Relaxed structures from a DFT study of the reaction SiHCl3(g) → SiHCl2* + Cl* (dissociative adsorption; the two halves go to facing atoms of two dimer rows) at whichever two nearby dimer atoms give the lowest path (bare Si and bare Si) on clean Ge(001)-2×1, with its top layer of Si

They can include metastable forms and reference structures, such as a clean host or a free molecule. Learned potentials proposed many of the starting structures, and made any amorphous part.

A slab (Cl3Ge96H35Si17), relaxed in r2SCAN+rVV10 with the first 64 atoms held:
151
Lattice="16.001 0 0 0 16.001 0 0 0 27.5" pbc="T T F"
H 2 0.829 6
H 6 0.829 6
H 10.001 0.829 6
H 14.001 0.829 6
H 2 3.171 6
H 6 3.171 6
H 10.001 3.171 6
H 14.001 3.171 6
H 2 4.829 6
H 6 4.829 6
H 10.001 4.829 6
H 14.001 4.829 6
H 2 7.171 6
H 6 7.171 6
H 10.001 7.171 6
H 14.001 7.171 6
H 2 8.83 6
H 6 8.83 6
H 10.001 8.83 6
H 14.001 8.83 6
H 2 11.172 6
H 6 11.172 6
H 10.001 11.172 6
H 14.001 11.172 6
H 2 12.83 6
H 6 12.83 6
H 10.001 12.83 6
H 14.001 12.83 6
H 2 15.172 6
H 6 15.172 6
H 10.001 15.172 6
H 14.001 15.172 6
Ge 2 2 7
Ge 6 2 7
Ge 10.001 2 7
Ge 14.001 2 7
Ge 2 6 7
Ge 6 6 7
Ge 10.001 6 7
Ge 14.001 6 7
Ge 2 10.001 7
Ge 6 10.001 7
Ge 10.001 10.001 7
Ge 14.001 10.001 7
Ge 2 14.001 7
Ge 6 14.001 7
Ge 10.001 14.001 7
Ge 14.001 14.001 7
Ge 0 2 8.414
Ge 4 2 8.414
Ge 8.001 2 8.414
Ge 12.001 2 8.414
Ge 0 6 8.414
Ge 4 6 8.414
Ge 8.001 6 8.414
Ge 12.001 6 8.414
Ge 0 10.001 8.414
Ge 4 10.001 8.414
Ge 8.001 10.001 8.414
Ge 12.001 10.001 8.414
Ge 0 14.001 8.414
Ge 4 14.001 8.414
Ge 8.001 14.001 8.414
Ge 12.001 14.001 8.414
Ge 4.073 0 9.821
Ge 7.983 0 9.829
Ge 12.076 0 9.82
Ge 15.989 0 9.828
Ge 4.016 3.999 9.827
Ge 7.938 4.001 9.825
Ge 12.018 3.999 9.828
Ge 15.94 3.999 9.823
Ge 4.061 8 9.815
Ge 7.975 8.001 9.818
Ge 12.069 8 9.815
Ge 15.98 8.001 9.819
Ge 4.016 12.002 9.827
Ge 7.937 12 9.825
Ge 12.018 12.001 9.827
Ge 15.94 12.002 9.823
Ge 2.043 0.001 11.126
Ge 10.041 0.001 11.121
Ge 1.97 4.001 11.138
Ge 9.97 4.008 11.139
Ge 2.029 8.001 11.115
Ge 10.029 8.002 11.103
Ge 1.97 11.999 11.137
Ge 9.971 11.993 11.138
Ge 5.971 3.995 11.347
Ge 13.976 3.995 11.344
Ge 6.018 8.001 11.34
Ge 14.025 8.001 11.343
Ge 5.971 12.007 11.347
Ge 13.975 12.006 11.344
Ge 6.027 0 11.359
Ge 14.032 0 11.355
Ge 1.998 1.996 12.508
Ge 9.999 1.997 12.501
Ge 1.959 6.008 12.486
Ge 9.969 6.02 12.485
Ge 1.96 9.994 12.487
Ge 9.97 9.983 12.487
Ge 1.998 14.006 12.505
Ge 9.999 14.005 12.498
Ge 5.988 2.001 12.838
Ge 13.998 2 12.832
Ge 6.013 5.997 12.811
Ge 14.022 5.993 12.81
Ge 6.012 10.005 12.811
Ge 14.022 10.008 12.81
Ge 5.988 14.001 12.84
Ge 13.998 14.001 12.833
Ge 11.872 1.888 14.146
Ge 0.119 2.101 14.145
Ge 8.119 2.098 14.139
Ge 0.14 5.942 14.124
Ge 8.138 5.947 14.116
Ge 3.868 6.024 14.079
Ge 11.881 6.033 14.077
Ge 3.869 9.977 14.08
Ge 11.882 9.966 14.078
Ge 0.14 10.058 14.124
Ge 8.138 10.055 14.117
Ge 0.121 13.901 14.144
Ge 8.121 13.904 14.137
Ge 11.87 14.112 14.144
Ge 3.865 1.886 14.161
Ge 3.863 14.115 14.159
Si 10.922 3.975 14.845
Si 10.922 12.024 14.846
Si 1.036 0.001 14.863
Si 9.037 0.001 14.864
Si 2.911 3.973 14.865
Si 2.911 12.028 14.866
Si 0.723 8 15.266
Si 3.128 8 15.263
Si 8.752 8.001 15.255
Si 11.161 8 15.283
Si 8.709 4.022 15.524
Si 8.709 11.98 15.526
Si 3.258 0 15.6
Si 11.262 0 15.577
Si 0.694 4.02 15.551
Si 0.694 11.981 15.55
H 0.278 8.001 16.691
H 11.661 8 16.687
Cl 8.127 8.001 17.239
Si 3.773 7.997 17.497
H 5.221 7.987 17.779
Cl 2.962 6.32 18.368
Cl 2.986 9.686 18.367

A slab (Cl3Ge96H33Si17), relaxed in r2SCAN+rVV10 with the first 64 atoms held:
149
Lattice="16.001 0 0 0 16.001 0 0 0 27.5" pbc="T T F"
H 2 0.829 6
H 6 0.829 6
H 10.001 0.829 6
H 14.001 0.829 6
H 2 3.171 6
H 6 3.171 6
H 10.001 3.171 6
H 14.001 3.171 6
H 2 4.829 6
H 6 4.829 6
H 10.001 4.829 6
H 14.001 4.829 6
H 2 7.171 6
H 6 7.171 6
H 10.001 7.171 6
H 14.001 7.171 6
H 2 8.83 6
H 6 8.83 6
H 10.001 8.83 6
H 14.001 8.83 6
H 2 11.172 6
H 6 11.172 6
H 10.001 11.172 6
H 14.001 11.172 6
H 2 12.83 6
H 6 12.83 6
H 10.001 12.83 6
H 14.001 12.83 6
H 2 15.172 6
H 6 15.172 6
H 10.001 15.172 6
H 14.001 15.172 6
Ge 2 2 7
Ge 6 2 7
Ge 10.001 2 7
Ge 14.001 2 7
Ge 2 6 7
Ge 6 6 7
Ge 10.001 6 7
Ge 14.001 6 7
Ge 2 10.001 7
Ge 6 10.001 7
Ge 10.001 10.001 7
Ge 14.001 10.001 7
Ge 2 14.001 7
Ge 6 14.001 7
Ge 10.001 14.001 7
Ge 14.001 14.001 7
Ge 0 2 8.414
Ge 4 2 8.414
Ge 8.001 2 8.414
Ge 12.001 2 8.414
Ge 0 6 8.414
Ge 4 6 8.414
Ge 8.001 6 8.414
Ge 12.001 6 8.414
Ge 0 10.001 8.414
Ge 4 10.001 8.414
Ge 8.001 10.001 8.414
Ge 12.001 10.001 8.414
Ge 0 14.001 8.414
Ge 4 14.001 8.414
Ge 8.001 14.001 8.414
Ge 12.001 14.001 8.414
Ge 4.075 0 9.82
Ge 7.983 0 9.828
Ge 12.074 0 9.818
Ge 15.987 0 9.827
Ge 4.017 3.999 9.826
Ge 7.938 4 9.824
Ge 12.015 4 9.828
Ge 15.941 3.999 9.824
Ge 4.061 8 9.82
Ge 7.978 8.001 9.822
Ge 12.067 8 9.816
Ge 15.981 8.001 9.821
Ge 4.018 12.002 9.826
Ge 7.938 12.001 9.823
Ge 12.016 12.001 9.827
Ge 15.941 12.002 9.824
Ge 2.043 0.001 11.121
Ge 10.04 0.001 11.118
Ge 1.972 3.999 11.14
Ge 9.969 4.005 11.141
Ge 2.026 8.001 11.123
Ge 10.032 8.001 11.113
Ge 1.972 12.002 11.139
Ge 9.969 11.996 11.14
Ge 5.973 3.993 11.344
Ge 13.974 3.992 11.342
Ge 6.02 8.001 11.344
Ge 14.024 8.001 11.341
Ge 5.973 12.009 11.344
Ge 13.974 12.01 11.342
Ge 6.029 0 11.358
Ge 14.03 0 11.351
Ge 2.002 1.992 12.503
Ge 9.999 1.993 12.501
Ge 1.969 6.009 12.495
Ge 9.96 6.019 12.497
Ge 1.97 9.993 12.496
Ge 9.961 9.983 12.497
Ge 2.002 14.009 12.5
Ge 9.999 14.008 12.498
Ge 5.992 2.001 12.836
Ge 13.995 1.997 12.83
Ge 6.015 5.991 12.81
Ge 14.017 5.992 12.805
Ge 6.015 10.01 12.809
Ge 14.017 10.009 12.805
Ge 5.992 14.001 12.837
Ge 13.995 14.004 12.831
Ge 11.87 1.883 14.147
Ge 0.119 2.093 14.135
Ge 8.12 2.098 14.141
Ge 0.127 5.93 14.122
Ge 8.129 5.942 14.127
Ge 3.88 6.016 14.085
Ge 11.889 6.033 14.088
Ge 3.881 9.984 14.087
Ge 11.889 9.967 14.089
Ge 0.127 10.071 14.122
Ge 8.129 10.06 14.127
Ge 0.121 13.908 14.133
Ge 8.122 13.903 14.138
Ge 11.869 14.117 14.145
Ge 3.868 1.884 14.156
Ge 3.867 14.117 14.154
Si 10.923 3.974 14.841
Si 10.922 12.026 14.841
Si 1.04 0 14.857
Si 9.039 0 14.864
Si 2.916 3.967 14.855
Si 2.916 12.034 14.856
Si 0.734 8.001 15.196
Si 3.12 8 15.249
Si 8.743 8.001 15.251
Si 11.15 8 15.26
Si 0.697 4.008 15.539
Si 8.711 4.019 15.533
Si 0.697 11.993 15.539
Si 8.711 11.983 15.534
Si 3.261 0 15.596
Si 11.264 -0.001 15.588
Cl 8.1 8.001 17.229
Si 3.727 7.999 17.495
H 5.17 7.99 17.807
Cl 2.901 6.32 18.349
Cl 2.92 9.687 18.348
